Calculated properties

transition-state theory with Eckart tunneling on PW6B95-D3(BJ)//ωB97X-D3(BJ) run on gas-phase formation of TiBrCl3 and HCl from TiCl4 and HBr by protonolysis (remark: the same calculation in ωB97M-V missed its lab check on rates) finished: log₁₀ of the rate coefficient in cm³ molecule⁻¹ s⁻¹ at 100 °C in the high-pressure limit = -20.1, log₁₀ of the rate coefficient in cm³ molecule⁻¹ s⁻¹ at 200 °C in the high-pressure limit = -18.4, log₁₀ of the rate coefficient in cm³ molecule⁻¹ s⁻¹ at 300 °C in the high-pressure limit = -17.3, log₁₀ of the rate coefficient in cm³ molecule⁻¹ s⁻¹ at 400 °C in the high-pressure limit = -16.5